Ba2SrI6 [P-62m], -0.8% uniaxial strain along [11-20] by HSE06 => a-axis length 9.171 Å, c 5.057 Å, crystallographic density D_x 5.095 g/cm^3, average nearest-neighbour interatomic distance 3.526 Å, shortest Ba–X distance (X in the first shell) 3.481 Å, distance from barium to the furthest atom in its first coordination sphere 3.767 Å
Zr2C [P-3m1] by r2SCAN => DOS within ~0.2 eV of E_F 0.606 states/eV per atom, average v_F 3.285 10⁵ m/s
triclinic O7 P4 Se1 [P-1], at a pressure of 2 GPa by PBEsol+D3 => calculated lowest direct band-gap energy E_dir 3.015 eV
GeBi2S2Te2 [Imm2] by LDA => volume 28.4 Å3/atom